DFT results

Task: estimate the DFT (r2SCAN) result for a (111)-oriented RhGa3 surface [P42/mnm] (top layer half a plane of Ga, then Ga).
Answer: work function 4.5 eV

Q: What does DFT (r2SCAN) give for a (103)-oriented ZrNi2Si2 surface [I4/mmm] (top layer Ni, then Si)?
A: The work function is 4.4 eV.

Task: estimate the DFT (r2SCAN) result for a (110)-oriented PdPb2 surface [I4/mcm] (top layer Pb, then 2 Pd).
Answer: work function 4.0 eV

Q: What does DFT (r2SCAN) give for a (001)-oriented LaNi4Si surface [Cmmm] (top layer LaNi2, then Ni2Si)?
A: The work function is 3.2 eV.

Q: What does DFT (r2SCAN) give for a (0001)-oriented surface of Os (osmium) [P63/mmc] (top layer Os, then Os)?
A: The work function is 5.3 eV.
In the lab, it shows a work function of 5.59 eV (single crystal, (0001) face).

Q: What does DFT (r2SCAN) give for the (11-23) surface of Ti3O [P312] (ending in 3 Ti over 2 O)?
A: The work function is 3.8 eV.

Task: estimate the DFT (r2SCAN) result for a (010)-oriented orthorhombic copper germanium selenide surface (top layer CuSe, then GeSe).
Answer: work function 4.8 eV

Task: estimate the DFT (r2SCAN) result for the (110) surface of Sc3In [Pm-3m] (ending in ScIn over 2 Sc).
Answer: work function 3.6 eV

Q: What does DFT (r2SCAN) give for a (0001)-oriented hexagonal ZrRuAs surface (top layer Ru3As2, then Zr3As)?
A: The work function is 5.0 eV.

Task: estimate the DFT (r2SCAN) result for a (001)-oriented La2IrPdAs2O2 surface [P-4m2] (top layer As, then IrPd).
Answer: work function 4.4 eV

Q: What does DFT (r2SCAN) give for a (103)-oriented BaAl2Ge2 surface [I4/mmm] (top layer Al, then Ge)?
A: The work function is 3.6 eV.

Q: What does DFT (r2SCAN) give for a (10-10)-oriented Ag2CrO2 surface [P-3m1] (top layer AgO, then Cr)?
A: The work function is 4.5 eV.

Q: What does DFT (r2SCAN) give for a (100)-oriented FeSi-type ZrSb surface (top layer ZrSb, then ZrSb)?
A: The work function is 4.1 eV.

Q: What does DFT (r2SCAN) give for a (100)-oriented ZrCoSi surface [Pnma] (top layer 2 Zr, then Co)?
A: The work function is 3.3 eV.

Q: What does DFT (r2SCAN) give for a (10-11)-oriented 14H-carborundum surface (top layer SiC (out of Si3C3), then Si, C (out of SiC), Si (out of SiC), C, Si2C2 (out of Si3C3), Si, SiC, C, Si, C, SiC2 (out of Si2C2) and Si3C3)?
A: The work function is 4.7 eV.
When SiC (4H, P63mc) is measured, the work function is 4.5 eV.

Task: estimate the DFT (r2SCAN) result for a (10-11)-oriented TaWIr6 surface [P-6m2] (top layer 2 Ir, then TaIr).
Answer: work function 4.8 eV